Calculated properties

Rb2BaMgF6 (P2_1/c) was studied in HSE06 hybrid DFT, where its calculated band gap E_g equals 8.43 eV.

Ca2RhGa7 (P-4m2) was studied in r2SCAN meta-GGA, where its mean Bader atomic volume of calcium equals 14.3 Å3, its mean Bader atomic volume of rhodium equals 22.5 Å3 and its mean Bader atomic volume of gallium equals 19.8 Å3.

K2Cu5(OH)4Cl8·2H2O (Pc) was studied in r2SCAN shifted to the HSE06 gap, where its n(0) equals 1.75, its optical permittivity ε_opt equals 3.07, its n(589 nm) equals 1.80, its long-wavelength Δn equals 0.105, its double refraction for 589 nm light equals 0.127 and its Abbe number equals 16.

Zr2BrCl5 (Amm2) was studied in HSE06 hybrid DFT, where its calculated band gap E_g equals 1.10 eV.

Within r2SCAN meta-GGA, ScTa4S8 (P6_3/mmc) is found to have a mean atomic volume of 19.2 A^3/atom.

Within r2SCAN meta-GGA, MoCr2Ge (P42/mmc) is found to have an unscreened Drude plasma frequency ħω_p of 3.75 eV, a position of the lowest plasmon resonance of 20.37 eV, a total solar absorptance of an opaque surface of 41 %, a visible transmittance T_vis at a film thickness of 10 nm of 18 % and an average interband ε₂ between 800 and 2500 nm of 39.

Within r2SCAN meta-GGA, La2AgAuGe2 (P3m1) is found to have a formation energy of -0.85 eV/atom.

Ca8Ga2Sn (C2/m) was studied in r2SCAN meta-GGA, where its formation energy equals -0.41 eV/atom.

Ag6Si (P4/mmm) was studied in r2SCAN meta-GGA, where its bulk modulus B_0 equals 97 GPa.

Within r2SCAN meta-GGA, Co2Rh3 (C2/m) is found to have an interband imaginary permittivity ε″ at 0.5 eV of 162, an interband imaginary permittivity ε″ at 0.75 eV of 94, an interband imaginary permittivity ε″ at 1 eV of 76, an interband imaginary permittivity ε″ at 1.25 eV of 58, an interband imaginary permittivity ε″ at 1.5 eV of 47 and an interband imaginary permittivity ε″ at 2 eV of 29.

Within r2SCAN meta-GGA, MnCo2Ni5 (Fmm2) is found to have a mean atomic volume of 10.9 A^3/atom.

Sc4GaAlO (Cmcm) was studied in r2SCAN meta-GGA, where its ħω_p equals 1.26 eV, its root-mean-square Fermi velocity equals 2.46 ×10⁵ m/s, its product of resistivity and mean free path equals 83.3 ×10⁻¹⁶ Ω m², its smallest principal plasma frequency equals 1.07 eV, its plasma frequency along the direction where it is highest equals 1.50 eV and its best-axis ρλ equals 64.2 ×10⁻¹⁶ Ω m².

LaRhGa2 (Cmcm) was studied in r2SCAN meta-GGA, where its DOS at E_F equals 0.51 per eV per atom.

wolframite-type MnMoO4 (P2/c) was studied in r2SCAN+U, where its elastic tensor component C44 equals 46.3 GPa, its elastic tensor component C55 equals 70.9 GPa, its elastic tensor component C66 equals 24.6 GPa, its elastic tensor component C15 equals 6.5 GPa, its elastic tensor component C25 equals -10.5 GPa and its elastic tensor component C35 equals 13.6 GPa.

Within r2SCAN meta-GGA, La6Fe (Pnma) is found to have a mean atomic volume of 35.2 A^3/atom.

Within r2SCAN meta-GGA, Mg4Ag3Au2 (C2/m) is found to have a reflectivity for light of wavelength 450 nm of 75 %, a reflectivity for light of wavelength 550 nm of 75 %, a reflectivity for light of wavelength 633 nm of 76 % and a reflectivity for light of wavelength 650 nm of 76 %.